## Sr2Th4H13 (P3m1, No. 156), (01-12) surface plane
DFT (r2SCAN) results
surface formation energy: 0.84 J/m^2

## AsF5 (P63/mmc), (11-22) surface
r²SCAN+rVV10 results
surface formation energy: 0.11 J/m^2

## silicon tetrafluoride (SiF4) (I-43m, No. 217), (321) surface plane
r²SCAN+rVV10 results
surface formation energy: 0.12 J/m^2

## HfSe2S (P21/m, No. 11), (102) surface plane
r²SCAN+rVV10 results
surface formation energy: 0.33 J/m^2

## Na3BI6 (C2/m), (001) surface
DFT (r2SCAN) results
surface formation energy: 0.03 J/m^2

## Ag2HgZnCl4 (I-42m), (213) surface
DFT (r2SCAN) results
remark: perhaps lowered by a distortion
surface formation energy: 0.02 J/m^2

## Ta2Fe6C (I4/mmm, No. 139), (103) surface plane
DFT (r2SCAN) results
surface formation energy: 2.68 J/m^2

## lithium aluminium hydride (LiAlH4) (P21212, No. 18), (010) surface plane
DFT (r2SCAN) results
surface formation energy: 0.40 J/m^2

## Sr4Nb5O15 (C2/m, No. 12), (311) surface plane
DFT (r2SCAN) results
surface formation energy: 1.33 J/m^2

## NaZnIn3Bi4 (P-43m, No. 215), (110) surface plane
r²SCAN+rVV10 results
surface formation energy: 0.43 J/m^2

## L21 ScAu2In, (110) surface plane
DFT (r2SCAN) results
surface formation energy: 1.06 J/m^2

## CsRb2TlAt4 (P4/mmm, No. 123), (118) surface plane
r²SCAN+rVV10 results
surface formation energy: 0.23 J/m^2

## MnRhAl2 (I4/mmm, No. 139), (100) surface plane
DFT (PBEsol) results
surface formation energy: 2.08 J/m^2

## SnGeS3 (C2/m, No. 12), (001) surface plane
r²SCAN+rVV10 results
surface formation energy: 0.09 J/m^2

## CeCoB4 (Cmmm), (201) surface
DFT (r2SCAN) results
surface formation energy: 2.09 J/m^2

## Ba4Sb2Se (I-42d, No. 122), (211) surface plane
r²SCAN+rVV10 results
remark: perhaps lowered by a distortion
surface formation energy: 0.61 J/m^2